Simulation summary

We ran LAK on r2SCAN geometries on an O atom (bonded to 1 In and 3 Zn; 3.98 Å from the defect) at an O vacancy (charge +2; the missing O was bonded to 2 In and 2 Zn; nearest metals Zn at 2.2 Å, In at 2.3 Å, In at 2.4 Å, Zn at 2.5 Å and Zn at 3.4 Å) in non-crystalline InGaZnO₄ (remark: such values missed their lab check; a learned potential made the glass) and found that its ¹⁷O C_Q is 3.09 MHz.